## ZnTe (space group P6422), free carriers (electrons)
HSE06+SOC results
absolute Seebeck coefficient S(T = 300 K) at doping level N = 1e+18 cm⁻³: -302 uV/K
absolute Seebeck coefficient S(T = 300 K) at doping level N = 1e+19 cm⁻³: -171 uV/K
absolute Seebeck coefficient S(T = 300 K) at doping level N = 1e+20 cm⁻³: -66 uV/K

## beta-Si3N4, hole carriers
r2SCAN+SOC results
absolute Seebeck coefficient S(T = 300 K) at doping level N = 1e+18 cm⁻³: 563 uV/K
absolute Seebeck coefficient S(T = 300 K) at doping level N = 1e+19 cm⁻³: 366 uV/K
absolute Seebeck coefficient S(T = 300 K) at doping level N = 1e+20 cm⁻³: 180 uV/K
absolute Seebeck coefficient S(T = 300 K) at doping level N = 1e+21 cm⁻³: 54 uV/K

## La3Y13O24 (space group C2), free carriers (electrons)
HSE06+SOC results
absolute Seebeck coefficient S(T = 300 K) at doping level N = 1e+18 cm⁻³: -421 uV/K
absolute Seebeck coefficient S(T = 300 K) at doping level N = 1e+19 cm⁻³: -229 uV/K
absolute Seebeck coefficient S(T = 300 K) at doping level N = 1e+20 cm⁻³: -77 uV/K
absolute Seebeck coefficient S(T = 300 K) at doping level N = 1e+21 cm⁻³: -7 uV/K

## In2AlSb3 (space group I-4m2), hole carriers
HSE06+SOC results
absolute Seebeck coefficient S(T = 300 K) at doping level N = 1e+18 cm⁻³: 359 uV/K
absolute Seebeck coefficient S(T = 300 K) at doping level N = 1e+19 cm⁻³: 200 uV/K
absolute Seebeck coefficient S(T = 300 K) at doping level N = 1e+20 cm⁻³: 78 uV/K

## TlIn3S5 (space group C2/m), free carriers (electrons)
HSE06+SOC results
absolute Seebeck coefficient S(T = 300 K) at doping level N = 1e+18 cm⁻³: -490 uV/K
absolute Seebeck coefficient S(T = 300 K) at doping level N = 1e+19 cm⁻³: -298 uV/K
absolute Seebeck coefficient S(T = 300 K) at doping level N = 1e+20 cm⁻³: -142 uV/K
absolute Seebeck coefficient S(T = 300 K) at doping level N = 1e+21 cm⁻³: -53 uV/K

## triclinic hilgardite (Ca2B5O9Cl·H2O) (space group P1), hole carriers
HSE06+SOC results
absolute Seebeck coefficient S(T = 300 K) at doping level N = 1e+18 cm⁻³: 735 uV/K
absolute Seebeck coefficient S(T = 300 K) at doping level N = 1e+19 cm⁻³: 536 uV/K
absolute Seebeck coefficient S(T = 300 K) at doping level N = 1e+20 cm⁻³: 338 uV/K
absolute Seebeck coefficient S(T = 300 K) at doping level N = 1e+21 cm⁻³: 140 uV/K

## Dy2O2Te (space group I4/mmm), hole carriers
r2SCAN+SOC results
absolute Seebeck coefficient S(T = 300 K) at doping level N = 1e+18 cm⁻³: 622 uV/K
absolute Seebeck coefficient S(T = 300 K) at doping level N = 1e+19 cm⁻³: 424 uV/K
absolute Seebeck coefficient S(T = 300 K) at doping level N = 1e+20 cm⁻³: 230 uV/K
absolute Seebeck coefficient S(T = 300 K) at doping level N = 1e+21 cm⁻³: 65 uV/K

## zircon-type LuVO4 (space group I41/amd), electrons
r2SCAN+SOC results
absolute Seebeck coefficient S(T = 300 K) at doping level N = 1e+18 cm⁻³: -517 uV/K
absolute Seebeck coefficient S(T = 300 K) at doping level N = 1e+19 cm⁻³: -321 uV/K
absolute Seebeck coefficient S(T = 300 K) at doping level N = 1e+20 cm⁻³: -142 uV/K
absolute Seebeck coefficient S(T = 300 K) at doping level N = 1e+21 cm⁻³: -38 uV/K

## YMgCuP2 (space group P3m1), free carriers (electrons)
r2SCAN+SOC results
remark: The undoped crystal's own electrons and holes change the coefficient by 10 μV/K or more up to 10¹⁹ per cm³ at 600 K and up to 10²⁰ at 900 K, and the second set's often at heavier doping and lower temperature too. Those values, of which some even have their sign reversed, hang on the gap, and on giving electrons and holes the same relaxation time. r2SCAN usually makes a gap too narrow. HSE06 gives these bands a gap of 0.77 eV
absolute Seebeck coefficient S(T = 300 K) at doping level N = 1e+18 cm⁻³: -525 uV/K
absolute Seebeck coefficient S(T = 300 K) at doping level N = 1e+19 cm⁻³: -328 uV/K
absolute Seebeck coefficient S(T = 300 K) at doping level N = 1e+20 cm⁻³: -147 uV/K
absolute Seebeck coefficient S(T = 300 K) at doping level N = 1e+21 cm⁻³: -48 uV/K

## TmCuSn (space group P63/mmc), free carriers (electrons)
r2SCAN+SOC results
remark: The undoped crystal's own electrons and holes change the coefficient by 10 μV/K or more up to 10²¹ per cm³ at 300 K, up to 10²¹ at 600 K and up to 10²¹ at 900 K, and the second set's often at heavier doping and lower temperature too. Those values hang on the overlap, and on giving electrons and holes the same relaxation time. r2SCAN can close a real gap. In the DFT code and without spin-orbit coupling, HSE06 gives these bands no gap
absolute Seebeck coefficient S(T = 300 K) at doping level N = 1e+18 cm⁻³: -2 uV/K
absolute Seebeck coefficient S(T = 300 K) at doping level N = 1e+19 cm⁻³: -2 uV/K
absolute Seebeck coefficient S(T = 300 K) at doping level N = 1e+20 cm⁻³: -2 uV/K
absolute Seebeck coefficient S(T = 300 K) at doping level N = 1e+21 cm⁻³: -1 uV/K

## CdI2-type MgI2, hole carriers
HSE06+SOC results
absolute Seebeck coefficient S(T = 300 K) at doping level N = 1e+18 cm⁻³: 563 uV/K
absolute Seebeck coefficient S(T = 300 K) at doping level N = 1e+19 cm⁻³: 367 uV/K
absolute Seebeck coefficient S(T = 300 K) at doping level N = 1e+20 cm⁻³: 190 uV/K
absolute Seebeck coefficient S(T = 300 K) at doping level N = 1e+21 cm⁻³: 60 uV/K

## TlSn2Br5 (space group I4/mcm), free carriers (electrons)
HSE06+SOC results
absolute Seebeck coefficient S(T = 300 K) at doping level N = 1e+18 cm⁻³: -492 uV/K
absolute Seebeck coefficient S(T = 300 K) at doping level N = 1e+19 cm⁻³: -294 uV/K
absolute Seebeck coefficient S(T = 300 K) at doping level N = 1e+20 cm⁻³: -107 uV/K
absolute Seebeck coefficient S(T = 300 K) at doping level N = 1e+21 cm⁻³: -44 uV/K

## InP3 (space group R-3m), free carriers (electrons)
HSE06+SOC results
absolute Seebeck coefficient S(T = 300 K) at doping level N = 1e+18 cm⁻³: 6 uV/K
absolute Seebeck coefficient S(T = 300 K) at doping level N = 1e+19 cm⁻³: 6 uV/K
absolute Seebeck coefficient S(T = 300 K) at doping level N = 1e+20 cm⁻³: 3 uV/K
absolute Seebeck coefficient S(T = 300 K) at doping level N = 1e+21 cm⁻³: -10 uV/K

## RbAl(NH2)4 (space group P4/n), holes
r2SCAN+SOC results
remark: The holes are so heavy that they may hop rather than move in bands, which the calculation assumes
absolute Seebeck coefficient S(T = 300 K) at doping level N = 1e+18 cm⁻³: 761 uV/K
absolute Seebeck coefficient S(T = 300 K) at doping level N = 1e+19 cm⁻³: 563 uV/K
absolute Seebeck coefficient S(T = 300 K) at doping level N = 1e+20 cm⁻³: 364 uV/K
absolute Seebeck coefficient S(T = 300 K) at doping level N = 1e+21 cm⁻³: 166 uV/K

## Ga2SnTe (space group I-42d), free carriers (electrons)
HSE06+SOC results
absolute Seebeck coefficient S(T = 300 K) at doping level N = 1e+18 cm⁻³: -118 uV/K
absolute Seebeck coefficient S(T = 300 K) at doping level N = 1e+19 cm⁻³: -94 uV/K
absolute Seebeck coefficient S(T = 300 K) at doping level N = 1e+20 cm⁻³: -83 uV/K

## Sr2LaSbO6 (space group P21/c), free carriers (electrons)
r2SCAN+SOC results
absolute Seebeck coefficient S(T = 300 K) at doping level N = 1e+18 cm⁻³: -458 uV/K
absolute Seebeck coefficient S(T = 300 K) at doping level N = 1e+19 cm⁻³: -266 uV/K
absolute Seebeck coefficient S(T = 300 K) at doping level N = 1e+20 cm⁻³: -122 uV/K
absolute Seebeck coefficient S(T = 300 K) at doping level N = 1e+21 cm⁻³: -54 uV/K

## Ba2GaTaO6 (space group Fm-3m), free carriers (electrons)
HSE06+SOC results
absolute Seebeck coefficient S(T = 300 K) at doping level N = 1e+18 cm⁻³: -620 uV/K
absolute Seebeck coefficient S(T = 300 K) at doping level N = 1e+19 cm⁻³: -423 uV/K
absolute Seebeck coefficient S(T = 300 K) at doping level N = 1e+20 cm⁻³: -235 uV/K
absolute Seebeck coefficient S(T = 300 K) at doping level N = 1e+21 cm⁻³: -103 uV/K

## Ba6SnNb4O18 (space group R-3m), hole carriers
HSE06+SOC results
absolute Seebeck coefficient S(T = 300 K) at doping level N = 1e+18 cm⁻³: 728 uV/K
absolute Seebeck coefficient S(T = 300 K) at doping level N = 1e+19 cm⁻³: 530 uV/K
absolute Seebeck coefficient S(T = 300 K) at doping level N = 1e+20 cm⁻³: 335 uV/K
absolute Seebeck coefficient S(T = 300 K) at doping level N = 1e+21 cm⁻³: 152 uV/K

## CuPtPS2 (space group Cmc21), free carriers (electrons)
r2SCAN+SOC results
remark: The undoped crystal's own electrons and holes change the coefficient by 10 μV/K or more up to 10¹⁹ per cm³ at 300 K, up to 10²⁰ at 600 K and up to 10²⁰ at 900 K, and the second set's often at heavier doping and lower temperature too. Those values hang on the gap, and on giving electrons and holes the same relaxation time. r2SCAN usually makes a gap too narrow. HSE06 gives these bands a gap of 0.71 eV
absolute Seebeck coefficient S(T = 300 K) at doping level N = 1e+18 cm⁻³: -177 uV/K
absolute Seebeck coefficient S(T = 300 K) at doping level N = 1e+19 cm⁻³: -280 uV/K
absolute Seebeck coefficient S(T = 300 K) at doping level N = 1e+20 cm⁻³: -162 uV/K
absolute Seebeck coefficient S(T = 300 K) at doping level N = 1e+21 cm⁻³: -78 uV/K

## La3Si2O8Cl (space group C2/c), hole carriers
r2SCAN+SOC results
remark: The holes are so heavy that they may hop rather than move in bands, which the calculation assumes
absolute Seebeck coefficient S(T = 300 K) at doping level N = 1e+18 cm⁻³: 728 uV/K
absolute Seebeck coefficient S(T = 300 K) at doping level N = 1e+19 cm⁻³: 529 uV/K
absolute Seebeck coefficient S(T = 300 K) at doping level N = 1e+20 cm⁻³: 332 uV/K
absolute Seebeck coefficient S(T = 300 K) at doping level N = 1e+21 cm⁻³: 141 uV/K

## AgBiSeS (space group P63mc), electrons
HSE06+SOC results
absolute Seebeck coefficient S(T = 300 K) at doping level N = 1e+18 cm⁻³: -346 uV/K
absolute Seebeck coefficient S(T = 300 K) at doping level N = 1e+19 cm⁻³: -163 uV/K
absolute Seebeck coefficient S(T = 300 K) at doping level N = 1e+20 cm⁻³: -60 uV/K

## PtN2S2 (space group C2/m), free carriers (electrons)
r2SCAN+SOC results
absolute Seebeck coefficient S(T = 300 K) at doping level N = 1e+18 cm⁻³: -727 uV/K
absolute Seebeck coefficient S(T = 300 K) at doping level N = 1e+19 cm⁻³: -529 uV/K
absolute Seebeck coefficient S(T = 300 K) at doping level N = 1e+20 cm⁻³: -334 uV/K
absolute Seebeck coefficient S(T = 300 K) at doping level N = 1e+21 cm⁻³: -151 uV/K

## YSc3O6 (space group P21/m), free carriers (electrons)
r2SCAN+SOC results
absolute Seebeck coefficient S(T = 300 K) at doping level N = 1e+18 cm⁻³: -507 uV/K
absolute Seebeck coefficient S(T = 300 K) at doping level N = 1e+19 cm⁻³: -311 uV/K
absolute Seebeck coefficient S(T = 300 K) at doping level N = 1e+20 cm⁻³: -134 uV/K
absolute Seebeck coefficient S(T = 300 K) at doping level N = 1e+21 cm⁻³: -25 uV/K

## BN (space group P63/mmc), hole carriers
HSE06+SOC results
absolute Seebeck coefficient S(T = 300 K) at doping level N = 1e+18 cm⁻³: 537 uV/K
absolute Seebeck coefficient S(T = 300 K) at doping level N = 1e+19 cm⁻³: 341 uV/K
absolute Seebeck coefficient S(T = 300 K) at doping level N = 1e+20 cm⁻³: 158 uV/K
absolute Seebeck coefficient S(T = 300 K) at doping level N = 1e+21 cm⁻³: 45 uV/K